Calculated properties

A surface Ti atom (bonded to 5 O, and to N of the adsorbate; 1.5 Å below the adsorbate-free surface's top heavy atom; one of 2 alike) beside intact adsorbed Hf(NMe2)4 on (001)-oriented anatase TiO₂ after surface hydroxylation (4.7 × 10¹⁴ terminal OH groups/cm²) (adsorbed at an areal density of 0.78/nm²) was studied in HSE06 ΔSCF on r2SCAN+rVV10 geometries (remark: its lab check passed, but had no case like this; the real surface's full reconstruction is left out; at best metastable, as a reacted form is lower; less sure, as electrons probably drifted into a level that the hole pulls down; less sure for a transition metal in a compound), where its Ti 2p3/2 core-level shift with respect to the substrate line equals -0.41 eV.